Simulation summary

r²SCAN with semicore states predicts that an O atom (bonded to 1 In and 3 Zn at 1.93 to 2.11 Å) in InGaZnO4 in a low-density amorphous state at 5.53 g/cm³ (defect-free, melt-quenched sample 4) (remark: such values missed their lab check; a learned potential made the glass) has a quadrupole coupling C_Q of ¹⁷O of 2.00 MHz.
r²SCAN ΔSCF on r²SCAN+rVV10 geometries gives a Cl atom (in Cl3HHfLaO2; bonded to Hf and La) of the adsorbed product of the step La-O-H* + HfCl4 → La-O-HfCl3* + HCl (earlier: LaCp3 binds at O-H and loses Cp as CpH, then H2O replaces the grafted group's Cp with OH, releasing CpH (twice)) on low-cristobalite SiO2 (101) facet terminated by single silanols at 4.9/nm² (adsorbed at an areal density of 0.61/nm²) (remark: its lab check passed, but had no case like this; the product may have lower forms) a core-level Cl 2p3/2 binding energy (from the vacuum level of the adsorbate-free surface, calibrated to one measured line) of 204.84 eV.
HSE06 predicts that an N dangling bond (backed by two Si) with added H near the interface of nitrided SiO2 on Si(110) (distance from interface 2 into the Si: 0.2 Å) (remark: one site in one model) has a net spin moment (charge state 0) of 0.00 μB.
PBEsol ΔSCF on r²SCAN+rVV10 geometries gives a Cl atom (bonded to Ti) of intact adsorbed TiCl4 on Ru(0001), with a quarter layer of O in hcp hollows (2×2) (coverage 0.99 per nm²) (remark: not checked against measurements; partly dissociated, with a bond stretched by over 18%; at best metastable, as a reacted form is lower; a bond of the surface opens) a core-level Cl 2p3/2 binding-energy shift (relative to Cl bonded to Ti in gaseous TiCl4, after adding the adsorbate-free surface's work function) of -2.87 eV.
TASK on r²SCAN geometries predicts that P63mc ZnO containing 1.2×10²¹ cm⁻³ of Lu_Zn substitutional defects (2.78% of Zn sites) (neutral dopants in a periodic supercell, undoped r2SCAN lattice parameters, without SOC) (remark: the same calculation in HSE06 missed its lab check) has a rise of the absorption edge (undoped host with as many electrons in rigid bands) of 1.281 eV, an optical effective mass (undoped host with as many electrons in rigid bands) of 0.460 m_e and a unscreened plasma energy (undoped host with as many electrons in rigid bands) of 1.88 eV.
HSE06 ΔSCF on r²SCAN+rVV10 geometries predicts that an O atom (bonded to Ru, and to Si of the surface; one of 2 alike) of intact adsorbed RuO4 on Si(100)-(2×1), with one Cl on each dimer atom (coverage 0.85 per nm²) (remark: its lab check passed, but had no case like this; at best metastable, as a reacted form is lower; a bond of the surface opens; less sure, as electrons probably drifted into a level that the hole pulls down) has a core-level O 1s binding energy (from the vacuum level of the adsorbate-free surface, calibrated to one measured line) of 536.43 eV.
PBEsol predicts that Fe on Si's site in beta-Si3N4 (P63/m) (charge -2, 4 unpaired electrons) (remark: its small supercell probably lowers the symmetry; sensitive to a small gap between the defect's levels) has a stretching force constant between Fe and N (the 3 nearest N) of 10.1 eV/Å² and a stretching force constant between Fe and N (the 4th nearest N) of 8.1 eV/Å².
HISS gives an unsaturated bond on a Si atom bonded to three C atoms, close to the interface of SiO2 on 4H-SiC(11-20) (0.8 Å into the 4H-SiC from interface 1, total charge 0, reaction: Si• + H2 → Si-H + H) (remark: one path at one site in one model; the same calculation in HSE06 missed its lab check) a forward barrier of 0.68 eV, a reverse barrier of 0.13 eV and a reaction energy (final less initial state) of 0.55 eV.
transition-state theory on optB88-vdW//r²SCAN+rVV10 gives the reaction Hf(NEtMe)4 → C12H31HfN4* + H* (by C-H scission; Hf(NEtMe)4 = tetrakis(ethylmethylamido)hafnium) at a full inhibitor layer of ethanol (bound by EtOH → C2H5O* + ½ H2; 4.7 per nm²) on clean Cu(111) (1.48 nm² supercell, gas pressure 10 Pa) (remark: not checked against measurements; an unconfirmed saddle; assumes that the H is carried off; the inhibitors move aside, over an unknown barrier; with estimated vibrations) a log10 of the net rate per site in s⁻¹, ignoring competing reactions (150 °C) of -13.3, a log10 of the net rate per site in s⁻¹, ignoring competing reactions (250 °C) of -11.6 and a log10 of the net rate per site in s⁻¹, ignoring competing reactions (350 °C) of -10.4.
scalar-relativistic CCSD(T) gives an isolated pair of neutral C and Ta atoms (lowest electronic state found, relative to the separate atoms) (remark: not checked against measurements; lacks spin-orbit coupling, which matters here) an interaction energy (0.8 Å apart) of 121.1 eV, an interaction energy (0.9 Å apart) of 69.96 eV, an interaction energy (1 Å apart) of 39.66 eV, an interaction energy (1.1 Å apart) of 21.10 eV, an interaction energy (1.2 Å apart) of 9.819 eV and an interaction energy (1.3 Å apart) of 2.956 eV.
LDA on r²SCAN+rVV10 geometries predicts that a free-standing (111) film of 5 cation layers cut from monoclinic (P21/c) Hf0.5Zr0.5O2 (Hf and Zr in alternate planes, with 4 × (O replaced by 2 F) on each face per 49 Å² cell) (remark: not checked against measurements) has a surface energy (mean of both faces, relative to the crystal and free HF and H2O at 0 K) of -0.84 J/m², an energy relative to the bulk monoclinic (P21/c) phase and free HF and H2O at 0 K of -255.8 meV per cation, an energy change from the bare film (per O replaced by 2 F, taking up HF and giving off H2O, negative if favorable) of -1.846 eV and a magnitude of the difference between its faces' vacuum levels of 0.18 eV.
r2SCAN predicts that Ga impurity at the Σ9 (221)[1-10] symmetric tilt grain boundary in face-centered cubic Al (replacing the most tightly squeezed aluminum atom, one solute atom for every 0.96 nm²) (remark: this method missed its lab check) has a segregation energy from a substitutional site in bulk Al (negative if bound) of -0.02 eV.
r²SCAN on r²SCAN+rVV10 geometries gives a (21-30) 180° domain wall decorated with a nitrogen vacancy in wurtzite AlN (IDB* with kinks 2.5 u.c. apart, migration step = shift of the existing kinks, q = +3, A_wall = 123 Å² per defect) (remark: not checked against measurements; uncorrected for its images' field, which can attract the wall) a barrier for the wall to step through the defect (easier direction) of 0.294 eV, a barrier for the wall to step through the defect (harder direction) of 0.296 eV, a highest overall climb for the wall to pass the defect (easier direction) of 2.020 eV and a highest overall climb for the wall to pass the defect (harder direction) of 2.414 eV.
r²SCAN + SOC + Boltzmann transport with a constant relaxation time predicts that MgIn3 (Pm-3m) (r2SCAN structure) (remark: the same calculation in r2SCAN missed its lab check on Hall coefficients for a constant mean free path; the mean Hall coefficient's sign depends on the scattering that is assumed) has an ordinary weak-field Hall coefficient at 295 K (negative if electron-like) of -0.224 ×10⁻¹⁰ m³/C.
rev-vdW-DF2 predicts that SiClI3 adspecies on the Si termination of NbSi2(10-12) has a shortest bond from adsorbate I to surface Nb of 3.02 Å, a shortest bond from adsorbate I to surface Si of 3.14 Å, a Cl-Si bond length within the adsorbate of 2.06 Å and a longest Si-I bond length within the adsorbate of 2.55 Å.
HSE06 on r²SCAN geometries gives an O atom (bonded to 3 In and 1 Zn; 2.82 Å from the defect) at an O vacancy (charge +2; the missing O was bonded to 2 In and 2 Zn; nearest metals Zn at 2.1 Å, In at 2.3 Å, In at 2.5 Å, Zn at 3.0 Å and Zn at 3.1 Å) in In-Zn-O in the amorphous phase (In:Zn at. ratio 1:1) (remark: such values missed their lab check; a learned potential made the glass) a quadrupole coupling C_Q of ¹⁷O of 2.58 MHz.
transition-state theory on rev-vdW-DF2//r²SCAN+rVV10 (no better than guessing on published processes) gives the initial uptake of Mo(CO)6 after the inhibitor acetylacetone (enol) (100 Pa; a full layer wherever it stays) on bare W(110) vs. amorphous Si3N4, NH2 and NH densities 4.3 and 4.3 nm⁻² (p_precursor = 10 Pa) (remark: this method missed its lab check on sticking probabilities; first steps on ideal surfaces, not a film's selectivity; one patch of a glass that a learned potential made; the slab has a lower form; this approach missed its lab check on selectivity; uptake on W(110) is rough) a log10 of the uptake rate on W(110) over that on Si3N4 (150 °C) of -14.4, a log10 of the uptake rate on W(110) over that on Si3N4 (250 °C) of -12.1 and a log10 of the uptake rate on W(110) over that on Si3N4 (350 °C) of -10.5.
ωB97M-V/C-PCM//B3LYP-D4 predicts that the aqueous cleavage of the Si-O bond of Si(OH)3-OSiH3 (a cluster model of SiO2) by OH⁻ (2 further explicit waters, etchant at 1 mol/L, associative path) (remark: this method missed its lab check) has a Gibbs energy barrier at 25 °C (largest rise from the reactants or any minimum reached first) of 44.2 kJ/mol and a log10 of the Eyring rate per bond in s⁻¹ (25 °C, 1 mol/L of etchant) of 5.1.
r²SCAN+rVV10 gives the reaction Zr* + 4 F* + 2 Hhfac(g) → Zr vacancy + ZrF2(hfac)2(g) + 2 HF(g) at a top Zr atom (originally bonded to 6 F) on β-ZrF4(-111) slab (1.80 nm² surface cell) (remark: this method missed its lab check on which materials etch) an overall reaction energy per atom removed of 2.33 eV.
ωB97M-V/SMD//B3LYP-D4 gives the aqueous HF + H3PO4 etch step that breaks the Si-O bond of the SiO2 model cluster Si(OSiH3)2F-OSiH3 (reactants plus 3 explicit H2O, preformed etchant complex conc. 1 M, associative mechanism) (remark: this method missed its lab check) an electronic energy of the reactant complex relative to the separated reactants of -36.8 kJ/mol, an electronic energy of the first transition state relative to the separated reactants (Si-F forms and H transfer) of -16.6 kJ/mol, an electronic energy of the first intermediate relative to the separated reactants (adduct) of -36.2 kJ/mol, an electronic energy of the second transition state relative to the separated reactants (H transfer) of -23.4 kJ/mol, an electronic energy of the second intermediate relative to the separated reactants (adduct) of -26.0 kJ/mol and an electronic energy of the third transition state relative to the separated reactants (Si-O breaks) of -19.7 kJ/mol.
r2SCAN predicts that an O atom (bonded to 1 Ga and 2 Zn at 1.83 to 1.96 Å) in amorphous In-Ga-Zn oxide (In:Ga:Zn = 4:2:3) (defect-free, quenched sample 5) (remark: such values missed their lab check; a learned potential made the glass) has a quadrupole coupling C_Q of ¹⁷O of 5.03 MHz and a field-gradient asymmetry η of 0.15.
harmonic transition-state theory on r²SCAN+rVV10//rev-vdW-DF2 gives *CH3CCH2 → *CH3CCH + *H on Al3Ti(110) (Al-terminated) (remark: the same calculation in rev-vdW-DF2 missed its lab check on barriers) a log10 of the forward rate constant in s⁻¹ (200 °C) of 8.6, a log10 of the forward rate constant in s⁻¹ (300 °C) of 9.3, a log10 of the forward rate constant in s⁻¹ (400 °C) of 9.8 and a log10 of the backward rate constant in s⁻¹ (300 °C, per site at unit coverages) of 7.1.
RPBE gives the Σ19 (532)[-111] symmetric tilt grain boundary in CsCl-type RuAl (remark: not checked against measurements; may depend on the cell's size) a grain boundary energy of 1.299 J/m².
PBEsol on rescaled r²SCAN geometries gives a free-standing 1.27 nm diameter [111] nanowire of NiAl (Pm-3m) (54 atoms per repeat, as Al27Ni27) (remark: this method missed its lab check on elements' work functions) a work function of 4.73 eV.